First-principles data

Co4NiPt (P-6), double counting: fixed, kelvin: 600
functional: PBEsol+DMFT at 600 K with a fixed double counting, paramagnetic
DMFT gap in the paramagnetic phase: 0.0 eV
m*/m_band (DMFT): 2.3
DMFT Sommerfeld coefficient Cel/T per formula unit: 112.3 mJ/(mol K²)
largest PM-state long-lived site magnetic moment along one axis calculated with DMFT: 1.0 Bohr magnetons
largest single-axis instantaneous local moment from dynamical mean-field theory: 1.68 Bohr magnetons

BeBrCl (Ima2)
functional: DFT-HSE06
computed minimum direct band gap: 6.85 eV
ρ_calc: 2.17 g/cm³
energy above the lowest-energy combination of other phases: 1 meV/atom